Task: estimate the HSE06+D3(BJ) result for Ti2WMoS2Se6 in Pmm2 (-1% biaxial strain in the (010) plane).
Answer: D(E) averaged from about 0.4 eV below to about 0.4 eV above EF 0.281 states/eV per atom, energy relative to the unstrained structure 2.809 meV per atom and mean in-plane stress σ∥ (positive = tensile) -2.383 GPa

Task: estimate the HSE06 result for PbRhY in #129.
Answer: D(E) averaged from about 0.4 eV below to about 0.4 eV above EF 0.423 states/eV per atom and maximum phonon frequency at Γ (simulation cell) 174.7 cm⁻¹

Q: What does LDA give for Pd10TaZr in #12?
A: The D(E) averaged from about 0.4 eV below to about 0.4 eV above EF is 0.516 states/eV per atom.

Task: estimate the PBEsol result for HfZrTaCu in I4/mmm.
Answer: D(E) averaged from about 0.4 eV below to about 0.4 eV above EF 0.940 states/eV per atom, polycrystalline shear modulus in the Voigt-Reuss-Hill approximation 38.27 GPa, E_VRH 105.3 GPa, maximum phonon frequency at Γ (simulation cell) 190.8 cm⁻¹, VRH Poisson's ratio 0.376 and longitudinal wave velocity of the polycrystalline aggregate 4.050 km s⁻¹

Q: What does r2SCAN give for LuPdAs in Pnma?
A: The D(E) averaged from about 0.4 eV below to about 0.4 eV above EF is 0.098 states/eV per atom.

Q: What does optB88-vdW give for GaIn3Sc4Sr4 in #107 (under uniaxial strain of +2% in the [110] direction, other dimensions fixed)?
A: The D(E) averaged from about 0.4 eV below to about 0.4 eV above EF is 0.751 states/eV per atom.

Task: estimate the PBEsol result for NbCs2F4 in #139 (with the lattice vectors of Cs2VF4).
Answer: D(E) averaged from about 0.4 eV below to about 0.4 eV above EF 0.662 states/eV per atom and maximum phonon frequency at Γ (simulation cell) 521.2 cm⁻¹

Q: What does SCAN+rVV10 give for TaNb6VSe4 in I4mm?
A: The D(E) averaged from about 0.4 eV below to about 0.4 eV above EF is 0.558 states/eV per atom.

Q: What does TM give for LaGdY2Bi2 in C2/m?
A: The D(E) averaged from about 0.4 eV below to about 0.4 eV above EF is 0.934 states/eV per atom, the electron spin polarization in an energy window around EF is -8.11 % and the largest single-site spin moment (m_max) is 6.968 μ_B.

Q: What does r²SCAN+SOC give for Ga2AlLa3Ba3Si3 in #5 (with the lattice vectors of Ca3La3AlGa2Si3)?
A: The D(E) averaged from about 0.4 eV below to about 0.4 eV above EF is 0.553 states/eV per atom.

Task: estimate the PBEsol result for In3N2P in #156 (uniaxially strained by +2% along [11-20]).
Answer: D(E) averaged from about 0.4 eV below to about 0.4 eV above EF 0.075 states/eV per atom, energy relative to the unstrained structure 2.496 meV per atom and uniaxial stress (tension positive) 2.124 GPa

Q: What does HISS+SOC give for TiNi3 in Fmmm?
A: The D(E) averaged from about 0.4 eV below to about 0.4 eV above EF is 0.380 states/eV per atom.

Q: What does LDA give for 1T-HfTe2 in P-3m1?
A: The D(E) averaged from about 0.4 eV below to about 0.4 eV above EF is 0.295 states/eV per atom.

Task: estimate the HSE03 result for HfMoSn2S8 in C2/m.
Answer: D(E) averaged from about 0.4 eV below to about 0.4 eV above EF 0.327 states/eV per atom

Q: What does PBEsol give for ScTiCo2 in Cmmm (remark: doubtful: two programs disagree under PBEsol)?
A: The D(E) averaged from about 0.4 eV below to about 0.4 eV above EF is 0.796 states/eV per atom.

Q: What does HSEsol give for NiCu3Ru4P4 in #215 (with the lattice vectors of Ru4NiPd3P4) (remark: doubtful)?
A: The D(E) averaged from about 0.4 eV below to about 0.4 eV above EF is 0.313 states/eV per atom.

Task: estimate the HSE06+D3(BJ) result for Mo3ReS4Se2Te2 in #156.
Answer: D(E) averaged from about 0.4 eV below to about 0.4 eV above EF 0.179 states/eV per atom

Q: What does PBEsol give for ZrSc2Ba3O9 in #164 (biaxially strained by +1.5% in the (11-20) plane)?
A: The D(E) averaged from about 0.4 eV below to about 0.4 eV above EF is 0.806 states/eV per atom, the energy relative to the unstrained structure is 4.746 meV per atom and the mean in-plane stress σ∥ (positive = tensile) is 3.419 GPa.

Task: estimate the LDA result for Ru2Nb5Ta in #139.
Answer: D(E) averaged from about 0.4 eV below to about 0.4 eV above EF 0.720 states/eV per atom

Task: estimate the HISS result for RuNiPd8V2 in #12 (uniaxially strained by +1.6% along [010]).
Answer: D(E) averaged from about 0.4 eV below to about 0.4 eV above EF 0.617 states/eV per atom

Task: estimate the HSE06+D3(BJ) result for MoNbTa2S8 in #25.
Answer: D(E) averaged from about 0.4 eV below to about 0.4 eV above EF 0.375 states/eV per atom

Task: estimate the HSE06 result for PdAu2Cu9 in P-3m1.
Answer: D(E) averaged from about 0.4 eV below to about 0.4 eV above EF 0.200 states/eV per atom

Task: estimate the HSE06 result for IrCoRu2Mo2Si6 in #42 (strained +3.6% in shear between [010] and [001]).
Answer: D(E) averaged from about 0.4 eV below to about 0.4 eV above EF 0.323 states/eV per atom, energy relative to the unstrained structure 2.362 meV per atom and stress in shear 1.608 GPa

Task: estimate the r²SCAN+SOC result for ScAu4Sn in F-43m.
Answer: D(E) averaged from about 0.4 eV below to about 0.4 eV above EF 0.532 states/eV per atom

Q: What does r²SCAN+SOC give for CuPb2As3 in Cc?
A: The D(E) averaged from about 0.4 eV below to about 0.4 eV above EF is 0.212 states/eV per atom.

Task: estimate the HSE06 result for Zn2MgSbAs in #12.
Answer: D(E) averaged from about 0.4 eV below to about 0.4 eV above EF 0.054 states/eV per atom

Task: estimate the vdW-DF result for ReMo2S4SeTe in Cm.
Answer: D(E) averaged from about 0.4 eV below to about 0.4 eV above EF 0.588 states/eV per atom

Task: estimate the PBEsol result for AlRh3 in #127.
Answer: D(E) averaged from about 0.4 eV below to about 0.4 eV above EF 0.855 states/eV per atom

Q: What does r²SCAN-L give for SrSi2 in #194?
A: The D(E) averaged from about 0.4 eV below to about 0.4 eV above EF is 0.266 states/eV per atom.

Task: estimate the r2SCAN result for AlB2-type ZrB2.
Answer: D(E) averaged from about 0.4 eV below to about 0.4 eV above EF 0.100 states/eV per atom, directionally averaged bare plasma frequency 4.554 eV, free-carrier plasma energy in the ab plane 4.618 eV, ħω_p,c 4.425 eV, direction-averaged ρλ 22.75 10⁻¹⁶ Ω m² and basal-plane ρλ 22.15 10⁻¹⁶ Ω m²

Q: What does r²SCAN+SOC give for Lu2Pt2Al in C2/m?
A: The D(E) averaged from about 0.4 eV below to about 0.4 eV above EF is 0.586 states/eV per atom.

Q: What does HSE06 give for Rh4PtIr3 in #166?
A: The D(E) averaged from about 0.4 eV below to about 0.4 eV above EF is 0.948 states/eV per atom, the polycrystalline shear modulus in the Voigt-Reuss-Hill approximation is 185.5 GPa, the E_VRH is 469.2 GPa, the elastic stiffness c11 is 603.5 GPa, the elastic stiffness c12 is 213.7 GPa and the elastic stiffness c13 is 184.3 GPa.